Computed values

Task: estimate the DFT-HSE06 result for Fe on Ga's site next to Sc on Ga's site in wurtzite GaN (P63mc) (charge +1, spin 2, about C1 symmetry, nucleus: Ga with 4 N at 1.92 to 1.98 Å, 3.23 Å from the atom with the most spin).
Answer: quadrupole coupling eQVzz/h of ⁶⁹Ga 18.3 MHz, field-gradient asymmetry η 0.41, net spin on the atom (in its Voronoi cell) 0.014 electrons, net s spin on the atom (in its PAW sphere) 0.004 electrons, net p spin on the atom (in its PAW sphere) 0.011 electrons and net d spin on the atom (in its PAW sphere) 0.001 electrons

Task: estimate the DD-PBE0 on HSE06 geometries result for gallium-site calcium paired with gallium-site lithium (Ca_Ga–Li_Ga) in β-Ga2O3 (#12) (charge -2, spin 1/2, on the Ga site with 4 O at a mean 1.84 Å and the Ga site with 6 O at a mean 2.00 Å, about C1 symmetry, nucleus: Ga with 6 O at 1.84 to 2.12 Å, 4.14 Å from the atom with the most spin).
Answer: quadrupole coupling eQVzz/h of ⁶⁹Ga -26.7 MHz and net spin on the atom (in its Voronoi cell) 0.000 electrons